Simulation summary

DFT-PBE predicts that monoclinic In3GaSb4 (Cm) ((001) in-plane biaxial strain of -0.5%) has a unit cell dimension a of 15.24 angstrom, a lattice constant b of 4.605 angstrom, a c lattice constant of 8.022 angstrom, a theoretical density of 5.396 g cm⁻³, an average nearest-neighbour interatomic distance of 2.779 angstrom and a shortest bond length from Sb to its first coordination sphere of 2.693 angstrom.

DFT-PBEsol predicts that monoclinic Ag2CuO3 (C2/c) (+3% uniaxial deformation along [100]) has a unit cell dimension a of 11.86 angstrom, a lattice constant b of 4.454 angstrom, a c lattice constant of 6.620 angstrom, a theoretical density of 6.980 g cm⁻³, an average nearest-neighbour interatomic distance of 1.979 angstrom and a shortest bond length from Cu to its first coordination sphere of 1.906 angstrom.

DFT (r2SCAN) predicts that Sn2GeSi (P-4m2) (-0.5% uniaxial strain along [110]) has a unit cell dimension a of 4.289 angstrom, a c lattice constant of 6.061 angstrom, a theoretical density of 5.036 g cm⁻³, an average nearest-neighbour interatomic distance of 2.618 angstrom, a shortest bond length from Si to its first coordination sphere of 2.611 angstrom and a longest Si–X distance (X = first-shell neighbor) of 2.611 angstrom.

DFT-PBE predicts that orthorhombic WMoO6 (Pmm2) ((010) in-plane biaxial strain of +0.5%) has a unit cell dimension a of 3.810 angstrom, a lattice constant b of 7.521 angstrom, a c lattice constant of 4.060 angstrom, a theoretical density of 5.363 g cm⁻³, an average nearest-neighbour interatomic distance of 1.826 angstrom and a shortest bond length from Mo to its first coordination sphere of 1.716 angstrom.